{"formula": "Hf2TiSe3Te3", "sg": "P3m1", "case": "at 1.5 GPa", "xc": "rev-vdW-DF2", "average volume per atom [Å3/atom]": 26}
{"formula": "hexagonal Ti3Ir2Ga3", "sg": "P-62m", "xc": "HSE06", "average volume per atom [Å3/atom]": 16}